[r2SCAN+rVV10] substrate-free HfO2 film 6 cation layers thick, cut parallel to the (110) plane of the tetragonal P42/nmc crystal, indexed on a 3.6 × 3.6 × 5.2 Å cell, with 1 × (O replaced by NH) on each face per 26 Å² cell (remark: not checked against measurements; the film left that phase as it relaxed, and what it became depends on the search): layer-averaged bond length for cation layer 1 (layer 1 outermost, both faces averaged) = 2.075 Å, layer-averaged bond length for cation layer 2 (layer 1 outermost, both faces averaged) = 2.124 Å, layer-averaged bond length for cation layer 3 (layer 1 outermost, both faces averaged) = 2.134 Å
[r2SCAN+rVV10] a free-standing (-111) film of 5 cation layers cut from monoclinic (P21/c) Hf0.5Zr0.5O2, Hf and Zr in alternate planes, with 1 × (O added as a peroxide) on each face per 44 Å² cell (remark: not checked against measurements): average bond distance in metal layer 1 counting from the face with the higher vacuum energy = 2.120 Å, average bond distance in metal layer 2 counting from the face with the higher vacuum energy = 2.134 Å, average bond distance in metal layer 3 counting from the face with the higher vacuum energy = 2.133 Å, average bond distance in metal layer 4 counting from the face with the higher vacuum energy = 2.135 Å, average bond distance in metal layer 5 counting from the face with the higher vacuum energy = 2.117 Å
[r2SCAN+rVV10] unsupported 6-cation-layer ZrO2 (100) slab cleaved from the monoclinic P21/c phase, with 1 HCl taken up on each face per 28 Å² cell (remark: not checked against measurements): layer-averaged bond length for cation layer 1 (layer 1 outermost, both faces averaged) = 2.151 Å, layer-averaged bond length for cation layer 2 (layer 1 outermost, both faces averaged) = 2.142 Å, layer-averaged bond length for cation layer 3 (layer 1 outermost, both faces averaged) = 2.143 Å
[r2SCAN+rVV10] free-standing rutile (P42/mnm) TiO2(101) slab with 6 cation layers, 2×1 cell, with 2 HCl taken up on each face per 50 Å² cell (remark: not checked against measurements): layer-averaged bond length for cation layer 1 (layer 1 outermost, both faces averaged) = 1.934 Å, layer-averaged bond length for cation layer 2 (layer 1 outermost, both faces averaged) = 1.942 Å, layer-averaged bond length for cation layer 3 (layer 1 outermost, both faces averaged) = 1.951 Å
[r2SCAN+rVV10] freestanding (001)-oriented film of θ-phase Al2O3 (C2/m, 6 cation layers thick), indexed on a 11.8 × 2.9 × 5.6 Å cell, at +2% biaxial strain, bare (remark: not checked against measurements): layer-averaged bond length for cation layer 1 (layer 1 outermost, both faces averaged) = 1.762 Å, layer-averaged bond length for cation layer 2 (layer 1 outermost, both faces averaged) = 1.802 Å, layer-averaged bond length for cation layer 3 (layer 1 outermost, both faces averaged) = 1.860 Å
[r2SCAN+rVV10] freestanding (110)-oriented film of rocksalt MgO (Fm-3m, 5 cation layers thick), bare (remark: not checked against measurements): layer-averaged bond length for cation layer 1 (layer 1 outermost, both faces averaged) = 2.041 Å, layer-averaged bond length for cation layer 2 (layer 1 outermost, both faces averaged) = 2.078 Å, layer-averaged bond length for cation layer 3 (layer 1 outermost, both faces averaged) = 2.100 Å